Crystal & Case & Functional & Remark & ALD window lower temperature limit, 50–400 °C scan [°C] \\
\hline
Rh deposition on a Rh(100) substrate by thermal ALD with sequential exposures to Rh(C5H5)(1,3-C4H6) and H$_2$O & doses: 10 Pa for 2 s then 100 Pa for 10 s, with 5 s purges & a mean-field microkinetic model on r2SCAN+rVV10//rev-vdW-DF2 (worse than guessing on published processes) & this model missed its lab check; the precursor already loosens a ligand as it lands; the model has no sink for the precursor's carbon, so any that stays limits growth; saturation is unsure, as dense layers rebuild the surface & 275 \\
thermal ALD of Cu on Cu(111) from [CuCl]3, then SiH(CH3)3 & doses: 10 Pa for 2 s then 100 Pa for 10 s, with 5 s purges & a mean-field microkinetic model on rev-vdW-DF2 (worse than guessing on published processes) & this model missed its lab check; growth may be false or begin too cold, as the functionals may put it too far downhill; the film may be impure; near this end, growth may be false, as a reactant would probably just condense & 50 \\
thermal ALD of Pt on Pt(111) from Pt(MeCp)(CH3)3, then NH3, then H2 & doses: 10 Pa for 2 s then 100 Pa for 10 s then 100 Pa for 10 s, with 5 s purges & a mean-field microkinetic model on rev-vdW-DF2 (worse than guessing on published processes) & this model missed its lab check; the model has no sink for the precursor's carbon, so any that stays limits growth; the precursor may go on decomposing, so the real window may end far lower; the film may be impure & 400 \\